First-principles data

## La2STe2 in Cmc2_1, (1 0 0)-oriented surface, 9.0 Å thick film
DFT-HSE06 results
E_surf: 0.59 J/m^2

## IrNiSi (iridium nickel silicide) in F-43m, (1 1 0)-oriented surface, 7.7 Å thick film
DFT-r2SCAN results
E_surf: 2.24 J/m^2

## potassium pentaselenide (K2Se5) in C2/m, (0 1 0)-oriented surface, 12.4 Å thick film
HSE12s results
remark: doubtful: it includes the strain energy of another functional's geometry
E_surf: 0.23 J/m^2

## TiVO4 (titanium vanadium oxide) in P2_1/m, (0 1 0)-oriented surface, 11.0 Å thick film
LDA+U results
remark: doubtful: it includes the strain energy of another functional's geometry
E_surf: 0.70 J/m^2

## Ni6GaAl5 intermetallic in Cmmm, (0 1 0)-oriented surface, 12.2 Å thick film
DFT-r2SCAN results
E_surf: 1.75 J/m^2

## Cr3GaC in Cmcm, (110) surface, 10.9 Å film
DFT-PBEsol results
E_surf: 2.78 J/m^2

## FrCdP (francium cadmium phosphide) in P4/nmm, (1 0 0)-oriented surface, 6.7 Å thick film
HSEsol+SOC results
remark: doubtful: it includes the strain energy of another functional's geometry
E_surf: 0.44 J/m^2

## La8Al2Ge (lanthanum aluminum germanide) in C2/m, (0 0 1)-oriented surface, 13.4 Å thick film
DFT (LDA) results
remark: doubtful: it includes the strain energy of another functional's geometry
E_surf: 1.00 J/m^2

## ZrAg5 in C2/m, (100) surface, 13.1 Å film
r²SCAN+SOC results
remark: doubtful: it includes the strain energy of another functional's geometry
E_surf: 1.22 J/m^2

## BaCa2Mg2In2 intermetallic in R-3m, (11-20)-oriented surface, 12.7 Å thick film
r²SCAN+D4 results
E_surf: 0.79 J/m^2

## Cu4ZnAl intermetallic in C2/m, (0 1 0)-oriented surface, 7.0 Å thick film
DFT (LDA) results
remark: doubtful: it includes the strain energy of another functional's geometry
E_surf: 2.17 J/m^2

## Cd3S2Te in Imm2, (1 0 0)-oriented surface, 4.3 Å thick film
MACE-MPA-0 (machine-learned potential) results
E_surf: 0.18 J/m^2

## Nb2WTiO8 (niobium tungsten titanium oxide) in Cmmm, (1 0 0)-oriented surface, 6.8 Å thick film
r²SCAN+D3(BJ)-ATM results
remark: doubtful: it includes the strain energy of another functional's geometry
E_surf: 1.03 J/m^2

## Ti5Nb intermetallic in Amm2, (0 1 0)-oriented surface, 6.5 Å thick film
r²SCAN+D3(BJ)-ATM results
remark: doubtful: it includes the strain energy of another functional's geometry
E_surf: 2.21 J/m^2

## Mg2Cd3STe4 in Imm2, (1 0 0)-oriented surface, 4.5 Å thick film
DFT-r2SCAN results
E_surf: 0.27 J/m^2

## SrCuInSe3 (strontium copper indium selenide) in P2_1/m, (0 1 0)-oriented surface, 8.1 Å thick film
DFT-HSE06 results
E_surf: 0.34 J/m^2

## dhcp iron monohydride in P6_3/mmc, (11-20)-oriented surface, 6.5 Å thick film
r²SCAN+rVV10 results
remark: doubtful: it includes the strain energy of another functional's geometry
E_surf: 1.96 J/m^2

## Mg3Au2Zn in P4/mmm, (101) surface, 9.4 Å film
DFT-PBEsol results
E_surf: 1.16 J/m^2

## AuAgIn4 in P4/mmm, (101) surface, 3.8 Å film
DFT-HSE06 results
remark: doubtful: it includes the strain energy of another functional's geometry
E_surf: 0.53 J/m^2

## MgLaRhSi2 (magnesium lanthanum rhodium silicide) in I-4m2, (1 0 0)-oriented surface, 10.3 Å thick film
DFT (LDA) results
remark: doubtful: it includes the strain energy of another functional's geometry
E_surf: 1.58 J/m^2

## In4SbTe3 in I4/mmm, (1 0 0)-oriented surface, 6.1 Å thick film
PET-OMAD-S (machine-learned potential) results
E_surf: 0.16 J/m^2

## Mg5Rh4In in P4/mmm, (110) surface, 8.8 Å film
BEEF-vdW results
remark: doubtful: it includes the strain energy of another functional's geometry
E_surf: 1.31 J/m^2

## PdAu2Sn2 intermetallic in C2/c, (0 0 1)-oriented surface, 13.1 Å thick film
rev-vdW-DF2 results
remark: doubtful: it includes the strain energy of another functional's geometry
E_surf: 0.92 J/m^2

## Pd5Au2Zn2 intermetallic in C2/m, (0 1 0)-oriented surface, 4.0 Å thick film
DFT-r2SCAN results
E_surf: 1.50 J/m^2